First-principles data

- amorphous InGaZnO4 cooled from the melt at 270 K/ps, O atom (bonded to 3 In and 2 Zn at 2.14 to 2.36 Å), defect-free, melt-quenched sample 7: LAK on r2SCAN geometries (remark: such values missed their lab check; a learned potential made the glass) oxygen-17 quadrupolar coupling C_Q 1.72 MHz